- Nb5SnGe2 (space group Fmmm), point defect Sn_{i}^{0}, 32-site supercell: r2SCAN+D3(BJ)-ATM density of states within about 0.4 eV of the Fermi level 0.478 states/eV per atom
- Ba2MgF6, (100)-cut slab, thickness t ≈ 8 Å (ordered-cell indices): r2SCAN meta-GGA ionization energy 7.64 eV
- Nb2CrMn (space group Fm-3m), (110) surface, 8.6 Å film: DFT (PBEsol) surface energy 2.88 J/m2
- Sc6ZnIn (space group P4/mmm), point defect Vac_{Sc}^{0} (next to 4 In and 8 Sc), 32-site supercell: GAM density of states within about 0.4 eV of the Fermi level 1.393 states/eV per atom
- CaCuW2O8 (space group P-1), point defect F_{O} (site 4 of 4), site fraction 1/32: r2SCAN meta-GGA net spin moment of the cell 3 μB, largest spin moment on one atom 0.558 μB
- Ga6P2As3Sb (space group Cm): mBEEF (remark: doubtful: it includes the strain energy of another functional's geometry) energy of formation -0.36 eV/atom
- Na2MnSnSe4 (space group I-4), point defect Vac_{Na}^{0} (site 2 of 2), 32-site supercell: r2SCAN meta-GGA mean outward shift of the defect site's first shell of neighbours -0.114 Å, largest shift of a host atom 0.231 Å
- CaRhIrSn2 (space group P4/nmm): HSE06 hybrid DFT (remark: doubtful: it includes the strain energy of another functional's geometry) energy of formation -0.66 eV/atom
- TaPt7 (space group C2/m): r2SCAN meta-GGA density of states within about 0.4 eV of the Fermi level 0.732 states/eV per atom
- Y4Zn3In (space group R-3m), point defect He_{i}^{0}, relative to the pure elements, supercell of 32 atoms: r2SCAN+SOC (remark: doubtful: it includes the strain energy of another functional's geometry) defect formation energy 1.98 eV
- Pd2Ag2Zn (space group I4/mmm): DFT (PBEsol) volume 15.0 Å³/atom
- HfIrCoIn (space group F-43m), (110) facet, film 6.7 angstroms in thickness: DFT (PBEsol) surface energy 1.86 J/m2
- Ti3Zn2Ga (space group Cmmm): r2SCAN+SOC density of states within about 0.2 eV of the Fermi level 0.864 states/eV per atom
- Cu4P4As7N (space group P1): PET-MAD-S 1.6 (machine-learned potential) shear modulus (Hill average) 34.86 GPa, Young's modulus (Hill average) 91.35 GPa, highest zone-centre vibration of the computed cell 661.4 cm⁻¹, energy of mixing from CuPN2 and CuPAs2 in the I-42d structure 98.00 meV/atom, Poisson's ratio (Hill average) 0.310, longitudinal speed of sound in a polycrystal 4.954 km/s
- Au2Al (space group Pnma), (001) facet, film 17.7 angstroms in thickness: r2SCAN meta-GGA work function 4.91 eV
- Ba2CaMg3 (space group P4/mmm), neutral Ba vacancy, 24-atom cell: PBEsol+D3(BJ) density of states within about 0.4 eV of the Fermi level 0.980 states/eV per atom
- 1T-TiSe2: r2SCAN+rVV10 density of states within about 0.4 eV of the Fermi level 0.288 states/eV per atom
- Ni6SnTeSe (space group I4mm): DFT (PBEsol) elastic constant C33 192.4 GPa, elastic constant C44 61.92 GPa, Poisson's ratio (Hill average) 0.323, longitudinal speed of sound in a polycrystal 4.890 km/s, transverse speed of sound in a polycrystal 2.501 km/s, elastic Debye temperature 345.5 K
- Ba6RhSb2 (space group P31m), neutral H interstitial, 27-atom cell: DFT (PBEsol) largest shift of a host atom 0.268 Å
- IrSn (space group P-3m1), point defect Sb_{Sn}, site fraction 1/18: r2SCAN meta-GGA density of states within about 0.4 eV of the Fermi level 0.394 states/eV per atom
- Rb2ZrCl4Br2 (space group I4/m), (101) facet, film 17.9 angstroms in thickness: DFT (PBEsol) surface energy 0.06 J/m2
- Mo4Fe3 (space group Cmmm), point defect Vac_{Mo}^{0} (15-fold site), 42-site supercell: HSE06 hybrid DFT density of states within about 0.4 eV of the Fermi level 0.596 states/eV per atom, net spin moment of the cell 0.001 μB, largest spin moment on one atom 2.932 μB
- SrSn5 (space group Immm), (010) facet, film 6.9 angstroms in thickness: r2SCAN meta-GGA (remark: doubtful) density of states within about 0.2 eV of the Fermi level 0.489 states/eV per atom
- V10Mn (space group C2/m), (001) facet, film 9.7 angstroms in thickness: DFT (PBEsol) work function 3.99 eV
- Mg2Cd3S2Se3 (space group Cm), (010) facet, film 4.2 angstroms in thickness: DFT (PBEsol) ionization energy 6.10 eV
- YbZnPb (space group P63mc): HSE06 hybrid DFT (remark: doubtful: it includes the strain energy of another functional's geometry) energy of formation -0.42 eV/atom
- Hf2CN (space group I41/amd): r2SCAN meta-GGA density of states within about 0.2 eV of the Fermi level 0.199 states/eV per atom
- Cs3KAg2Sb2 (space group Pm), point defect Vac_{Sb}^{0} (9-fold site), relative to the pure elements, supercell of 32 atoms: PET-OMat-S (machine-learned potential) defect formation energy 2.20 eV
- V2MoB6 (space group P6/mmm), W substituting for V, 1 in 6: mBEEF density of states within about 0.4 eV of the Fermi level 0.399 states/eV per atom
- LiNbO3-type LiTaO3, point defect Te_{Ta}, dopant: Te, 12.5%: r2SCAN meta-GGA (remark: doubtful) net spin moment of the cell 0.407 μB, largest spin moment on one atom 0.070 μB
- Mg5Zn2In (space group Fmmm): vdW-DF density of states within about 0.4 eV of the Fermi level 0.383 states/eV per atom
- TaNb2Mo3 (space group P4/mmm), point defect Ti_{Nb}, site fraction 1/8: r2SCAN+SOC (remark: doubtful: it includes the strain energy of another functional's geometry) substitution energy 0.18 eV